First-principles data

Compound; Case; Theory; Remark; Result
amorphous In-Ga-Zn oxide (In:Ga:Zn = 1:3:6); "O atom (bonded to 2 Ga and 1 Zn; 2.82 Å from the defect) at an O vacancy holding two H (charge 0; as two H on metals; the missing O was bonded to 1 In, 1 Ga and 1 Zn; nearest metals Ga at 2.2 Å, Zn at 2.2 Å, In at 2.3 Å, Zn at 3.3 Å and Zn at 3.5 Å)"; r2SCAN; "not checked against measurements; a learned potential made the glass; with the core hole its sign may differ"; "initial-state chemical shift of the O 1s binding energy from its mean in the defect-free film -0.07 eV; initial-state O 1s core-level shift (CLS) from the same atom's binding energy in the pristine structure -0.14 eV"
amorphous In-Ga-Zn-O (In:Ga:Zn = 4:2:3); O atom (neighbours Zn at 2.00 Å (which has 4 O), Zn at 2.04 Å (4 O), Zn at 2.05 Å (4 O), In at 2.11 Å (4 O)), quenched structure 4, no defects; r2SCAN; "not checked against measurements; a learned potential made the glass"; initial-state chemical shift of the O 1s binding energy from its mean in the defect-free film 0.32 eV
amorphous Ga-Zn-O with Ga:Zn = 1:1; "O atom (bonded to 3 Zn; 3.12 Å from the defect) at interstitial H (charge -1; as a hydroxyl; nearest metals Zn at 2.5 Å, Ga at 2.6 Å, Zn at 2.6 Å, Zn at 2.6 Å and Zn at 2.6 Å)"; r2SCAN; "not checked against measurements; a learned potential made the glass; it may ionize in a larger cell; metals trap two of the electrons, and in HSE06 such forms are almost never as stable as charge +1; includes a lasting rearrangement of the glass; without the cell's charged background, about 0.2 eV higher per unit of positive charge; with the core hole its sign may differ"; "initial-state chemical shift of the O 1s binding energy from its mean in the defect-free film -0.76 eV; initial-state O 1s core-level shift (CLS) from the same atom's binding energy in the pristine structure -0.14 eV"
InGaZnO4 (amorphous, low density, 5.53 g/cm³); "O atom (neighbours Ga at 1.82 Å (which has 4 O), Zn at 2.04 Å (5 O), In at 2.20 Å (5 O), Zn at 2.23 Å (3 O); 2.74 Å from the defect) at interstitial H (charge -1; as H on metal; nearest metals Zn at 1.6 Å, Zn at 2.0 Å, Zn at 2.6 Å, Ga at 3.1 Å and Ga at 3.2 Å)"; r2SCAN; "not checked against measurements; a learned potential made the glass; usually not the lowest form at this charge; without the cell's charged background, about 0.2 eV higher per unit of positive charge; with the core hole its sign may differ"; "initial-state chemical shift of the O 1s binding energy from its mean in the defect-free film -0.47 eV; initial-state O 1s core-level shift (CLS) from the same atom's binding energy in the pristine structure -0.67 eV"
amorphous In-Ga-Zn-O (In:Ga:Zn = 4:1:1); "O atom (bonded to 4 In; 2.74 Å from the defect) at an O vacancy holding two H (charge 0; as two H on metals; the missing O was bonded to 3 In and 1 Zn; nearest metals In at 2.1 Å, In at 2.1 Å, In at 2.1 Å, In at 3.3 Å and In at 3.8 Å)"; r2SCAN; "not checked against measurements; a learned potential made the glass; includes a lasting rearrangement of the glass; with the core hole its sign may differ"; "initial-state chemical shift of the O 1s binding energy from its mean in the defect-free film 0.31 eV; initial-state O 1s core-level shift (CLS) from the same atom's binding energy in the pristine structure -0.05 eV"
amorphous In-Ga-Zn-O (In:Ga:Zn = 5:1:6); "O atom (neighbours Ga at 1.86 Å (which has 4 O), Zn at 2.03 Å (3 O), In at 2.15 Å (6 O), Zn at 2.45 Å (5 O); 3.5 Å from the defect) at an O vacancy holding one H (charge -1; as H on metal; the missing O was bonded to 2 In and 2 Zn; nearest metals Zn at 1.8 Å, In at 2.0 Å, Zn at 2.3 Å, In at 2.7 Å and In at 3.7 Å)"; r2SCAN; "not checked against measurements; a learned potential made the glass; it may ionize in a larger cell; metals trap two of the electrons, and in HSE06 such forms are almost never as stable as charge +1; without the cell's charged background, about 0.2 eV higher per unit of positive charge; with the core hole its sign may differ"; "initial-state chemical shift of the O 1s binding energy from its mean in the defect-free film -0.41 eV; initial-state O 1s core-level shift (CLS) from the same atom's binding energy in the pristine structure -0.70 eV"
amorphous In-Ga-Zn oxide (In:Ga:Zn = 1:3:2); "O atom (bonded to 1 Ga and 3 Zn; 2.94 Å from the defect) at interstitial H (charge -1; as H on metal; nearest metals Zn at 1.7 Å, Zn at 1.7 Å, Zn at 2.4 Å, Zn at 3.1 Å and In at 3.1 Å)"; r2SCAN; "not checked against measurements; a learned potential made the glass; usually not the lowest form at this charge; without the cell's charged background, about 0.2 eV higher per unit of positive charge; with the core hole its sign may differ"; "initial-state chemical shift of the O 1s binding energy from its mean in the defect-free film 0.03 eV; initial-state O 1s core-level shift (CLS) from the same atom's binding energy in the pristine structure -0.11 eV"
amorphous In-Ga-Zn-O (In:Ga:Zn = 2:1:2); "O atom (bonded to 2 In and 1 Ga; to 3 In and 1 Ga without the defect; 2.61 Å from the defect) at an O vacancy holding one H (charge -1; as H on metal; the missing O was bonded to 3 In and 1 Ga; nearest metals Ga at 1.6 Å, In at 2.2 Å, In at 2.4 Å, In at 2.5 Å and Ga at 3.4 Å)"; r2SCAN; "not checked against measurements; a learned potential made the glass; it may ionize in a larger cell; metals trap two of the electrons, and in HSE06 such forms are almost never as stable as charge +1; includes a lasting rearrangement of the glass; without the cell's charged background, about 0.2 eV higher per unit of positive charge; with the core hole its sign may differ"; "initial-state chemical shift of the O 1s binding energy from its mean in the defect-free film -0.11 eV; initial-state O 1s core-level shift (CLS) from the same atom's binding energy in the pristine structure -0.42 eV"
amorphous In-Ga-Zn-O (In:Ga:Zn = 1:2:1); "O atom (bonded to 1 Ga and 2 Zn; 2.68 Å from the defect) at an O vacancy holding one H (charge +1; as H on metal; the missing O was bonded to 1 In, 1 Ga and 1 Zn; nearest metals Ga at 1.8 Å, In at 2.1 Å, Zn at 2.5 Å, Ga at 2.8 Å and Zn at 3.4 Å)"; r2SCAN; "not checked against measurements; a learned potential made the glass; without the cell's charged background, about 0.2 eV higher per unit of positive charge; with the core hole its sign may differ"; "initial-state chemical shift of the O 1s binding energy from its mean in the defect-free film 0.10 eV; initial-state O 1s core-level shift (CLS) from the same atom's binding energy in the pristine structure 0.32 eV"
amorphous In-Ga-Zn oxide (In:Ga:Zn = 3:2:1); "O atom (bonded to 1 In and 2 Ga; 3.50 Å from the defect) at interstitial H (charge -1; as H on metal; nearest metals Zn at 1.8 Å, In at 1.9 Å, Ga at 2.9 Å, Zn at 3.1 Å and In at 3.1 Å)"; r2SCAN; "not checked against measurements; a learned potential made the glass; usually not the lowest form at this charge; without the cell's charged background, about 0.2 eV higher per unit of positive charge; with the core hole its sign may differ"; "initial-state chemical shift of the O 1s binding energy from its mean in the defect-free film -0.17 eV; initial-state O 1s core-level shift (CLS) from the same atom's binding energy in the pristine structure -0.23 eV"
amorphous In-Ga-Zn-O (In:Ga:Zn = 3:1:2); "O atom (bonded to 1 In, 1 Ga and 2 Zn; 3.06 Å from the defect) at interstitial H (charge +1; as a hydroxyl; nearest metals Zn at 2.2 Å, Ga at 2.5 Å, Ga at 2.8 Å, Zn at 2.8 Å and In at 3.0 Å)"; r2SCAN; "not checked against measurements; a learned potential made the glass; without the cell's charged background, about 0.2 eV higher per unit of positive charge; with the core hole its sign may differ"; "initial-state chemical shift of the O 1s binding energy from its mean in the defect-free film 0.15 eV; initial-state O 1s core-level shift (CLS) from the same atom's binding energy in the pristine structure -0.05 eV"
amorphous In-Ga-O with In:Ga = 1:1; "O atom (bonded to 1 In and 2 Ga; to 1 In and 3 Ga without the defect; 2.20 Å from the defect) at an O vacancy holding two H (charge +2; as one H on metal and a hydroxyl; the missing O was bonded to 1 In and 2 Ga; nearest metals In at 2.0 Å, Ga at 2.2 Å, Ga at 2.2 Å, Ga at 3.2 Å and In at 3.3 Å)"; r2SCAN; "not checked against measurements; a learned potential made the glass; the structure isn't a minimum in HSE06; without the cell's charged background, about 0.2 eV higher per unit of positive charge; with the core hole its sign may differ"; "initial-state chemical shift of the O 1s binding energy from its mean in the defect-free film 0.40 eV; initial-state O 1s core-level shift (CLS) from the same atom's binding energy in the pristine structure 0.31 eV"
amorphous In-Ga-Zn-O (In:Ga:Zn = 2:1:1); "O atom (bonded to 3 In and 1 Zn; 3.05 Å from the defect) at interstitial H (charge +1; as a hydroxyl; nearest metals Zn at 2.5 Å, In at 2.6 Å, In at 2.7 Å, In at 2.9 Å and In at 3.2 Å)"; r2SCAN; "not checked against measurements; a learned potential made the glass; without the cell's charged background, about 0.2 eV higher per unit of positive charge; with the core hole its sign may differ"; "initial-state chemical shift of the O 1s binding energy from its mean in the defect-free film 0.52 eV; initial-state O 1s core-level shift (CLS) from the same atom's binding energy in the pristine structure 0.01 eV"
amorphous Ga-Zn-O with Ga:Zn = 5:1; "O atom (bonded to 3 Ga; 2.94 Å from the defect) at interstitial H (charge -1; as H on metal; nearest metals Ga at 1.6 Å, Ga at 2.1 Å, Ga at 3.0 Å, Ga at 3.1 Å and Zn at 3.3 Å)"; r2SCAN; "not checked against measurements; a learned potential made the glass; usually not the lowest form at this charge; includes a lasting rearrangement of the glass; without the cell's charged background, about 0.2 eV higher per unit of positive charge; with the core hole its sign may differ"; "initial-state chemical shift of the O 1s binding energy from its mean in the defect-free film -0.01 eV; initial-state O 1s core-level shift (CLS) from the same atom's binding energy in the pristine structure 0.04 eV"
amorphous Ga-Zn-O with Ga:Zn = 1:2; "O atom (bonded to 1 Ga and 2 Zn; 3.42 Å from the defect) at interstitial H (charge +1; as a hydroxyl; nearest metals Zn at 2.5 Å, Zn at 2.7 Å, Zn at 2.8 Å, Ga at 2.8 Å and Ga at 3.1 Å)"; r2SCAN; "not checked against measurements; a learned potential made the glass; includes a lasting rearrangement of the glass; without the cell's charged background, about 0.2 eV higher per unit of positive charge; with the core hole its sign may differ"; "initial-state chemical shift of the O 1s binding energy from its mean in the defect-free film -0.26 eV; initial-state O 1s core-level shift (CLS) from the same atom's binding energy in the pristine structure 0.01 eV"
In2O3 (amorphous); "O atom (bonded to 3 In; 3.04 Å from the defect) at interstitial H (charge -1; as a hydroxyl; nearest metals In at 2.6 Å, In at 2.7 Å, In at 3.0 Å, In at 3.2 Å and In at 3.2 Å)"; r2SCAN; "not checked against measurements; a learned potential made the glass; it may ionize in a larger cell; metals trap two of the electrons, and in HSE06 such forms are almost never as stable as charge +1; includes a lasting rearrangement of the glass; without the cell's charged background, about 0.2 eV higher per unit of positive charge; with the core hole its sign may differ"; "initial-state chemical shift of the O 1s binding energy from its mean in the defect-free film 0.20 eV; initial-state O 1s core-level shift (CLS) from the same atom's binding energy in the pristine structure 0.29 eV"
amorphous Ga-Zn oxide (Ga:Zn = 1:5); "O atom (bonded to 4 Zn; 2.87 Å from the defect) at an O vacancy (charge 0; the missing O was bonded to 4 Zn; nearest metals Zn at 1.5 Å, Zn at 1.7 Å, Zn at 2.0 Å, Zn at 2.1 Å and Zn at 2.8 Å)"; r2SCAN; "not checked against measurements; a learned potential made the glass; with the core hole its sign may differ"; "initial-state chemical shift of the O 1s binding energy from its mean in the defect-free film 0.45 eV; initial-state O 1s core-level shift (CLS) from the same atom's binding energy in the pristine structure 0.05 eV"
amorphous In-Ga-Zn-O (In:Ga:Zn = 1:1:2); "O atom (bonded to 1 In, 1 Ga and 2 Zn; 3.91 Å from the defect) at an O vacancy holding two H (charge +2; as one H on metal and a hydroxyl; the missing O was bonded to 1 In and 3 Zn; nearest metals Zn at 2.0 Å, Zn at 2.0 Å, In at 2.1 Å, Zn at 2.4 Å and Zn at 3.6 Å)"; r2SCAN; "not checked against measurements; a learned potential made the glass; without the cell's charged background, about 0.2 eV higher per unit of positive charge; with the core hole its sign may differ"; "initial-state chemical shift of the O 1s binding energy from its mean in the defect-free film 0.23 eV; initial-state O 1s core-level shift (CLS) from the same atom's binding energy in the pristine structure 0.11 eV"
amorphous In-Ga-Zn oxide (In:Ga:Zn = 10:1:1); "O atom (bonded to 4 In; 2.87 Å from the defect) at interstitial H (charge -1; as H on metal; nearest metals In at 1.8 Å, In at 2.1 Å, Ga at 2.9 Å, In at 3.6 Å and In at 3.7 Å)"; r2SCAN; "not checked against measurements; a learned potential made the glass; usually not the lowest form at this charge; without the cell's charged background, about 0.2 eV higher per unit of positive charge; with the core hole its sign may differ"; "initial-state chemical shift of the O 1s binding energy from its mean in the defect-free film 0.04 eV; initial-state O 1s core-level shift (CLS) from the same atom's binding energy in the pristine structure 0.05 eV"